First-principles data

| Formula | Case | Functional | Remark | Surface-normal component of the infrared intensity per cell [km/mol] |
|---|---|---|---|---|
| α-cristobalite SiO2(101) surface with 4.9 single silanol groups per nm² | band of the wag of CH2 bonded to two C (mixed with the twist of CH2 bonded to two C; 4 modes per cell) at the reacting site after the step O-H* + Ir(EtCp)(cod) → O-Ir(cod)* + EtCpH (cod = 1,5-cyclooctadiene), 1.6 nm² supercell | r²SCAN+rVV10 | not checked against measurements; the product may have lower forms | 0.6 |